CdSnP₂(110)/BaSnO₃(110) interface
functional: r2SCAN+rVV10 with HSE06 band edges
valence band discontinuity ΔE_v (positive if higher in the film): 2.43 eV
conduction band discontinuity ΔE_c (positive if higher in the film): 1.05 eV

Cs₂TeCl₆(110)/CdCN₂(01-12) interface
functional: r2SCAN+rVV10 with HSE06 band edges
valence band discontinuity ΔE_v (positive if higher in the film): -1.51 eV
conduction band discontinuity ΔE_c (positive if higher in the film): -1.91 eV

Ba₂OTe(001)/ZrS₃(001) interface, lattice match 2
functional: r2SCAN+rVV10 with HSE06 band edges
valence band discontinuity ΔE_v (positive if higher in the film): 1.61 eV
conduction band discontinuity ΔE_c (positive if higher in the film): 2.06 eV

BaMg₂As₂(0001)/SiC(110) [F-43m] interface
functional: r2SCAN+rVV10 with HSE06 band edges
valence band discontinuity ΔE_v (positive if higher in the film): 0.0640 eV
conduction band discontinuity ΔE_c (positive if higher in the film): -0.586 eV

MgSc₂S₄(100)/SrTiO₃(100) interface
functional: r2SCAN+rVV10 with HSE06 band edges
valence band discontinuity ΔE_v (positive if higher in the film): 1.36 eV
conduction band discontinuity ΔE_c (positive if higher in the film): 0.633 eV

F-43m GaAs(110) on I-42d CuInSe2(110)
functional: r2SCAN+rVV10 with HSE06 band edges
valence band discontinuity ΔE_v (positive if higher in the film): 0.242 eV
conduction band discontinuity ΔE_c (positive if higher in the film): 0.807 eV

MgSiN₂(100)/BiTaO₄(110) interface
functional: r2SCAN+rVV10 with HSE06 band edges
valence band discontinuity ΔE_v (positive if higher in the film): 1.65 eV
conduction band discontinuity ΔE_c (positive if higher in the film): 3.03 eV

trigonal SiO₂(01-11)/MnF₂(100) interface
functional: r2SCAN+rVV10 with HSE06 band edges
valence band discontinuity ΔE_v (positive if higher in the film): -2.27 eV
conduction band discontinuity ΔE_c (positive if higher in the film): 0.781 eV

hexagonal BN(0001)/BaAgSb(0001) interface
functional: r2SCAN+rVV10 with HSE06 band edges
valence band discontinuity ΔE_v (positive if higher in the film): -5.02 eV
conduction band discontinuity ΔE_c (positive if higher in the film): 0.141 eV

RbDyO₂(10-14)/tetragonal GeO₂(110) interface
functional: r2SCAN+rVV10 with HSE06 band edges
remark: 4f levels left out
valence band discontinuity ΔE_v (positive if higher in the film): 1.02 eV
conduction band discontinuity ΔE_c (positive if higher in the film): 2.31 eV

R-3m NaInSe2(10-14) on Fm-3m CaF2(110)
functional: r2SCAN+rVV10 with HSE06 band edges
valence band discontinuity ΔE_v (positive if higher in the film): 4.42 eV
conduction band discontinuity ΔE_c (positive if higher in the film): -3.29 eV

Cmcm La3TaO7(110) on R-3m KTbS2(0001)
functional: r2SCAN+rVV10 with HSE06 band edges
remark: 4f levels left out
valence band discontinuity ΔE_v (positive if higher in the film): -0.191 eV
conduction band discontinuity ΔE_c (positive if higher in the film): 1.60 eV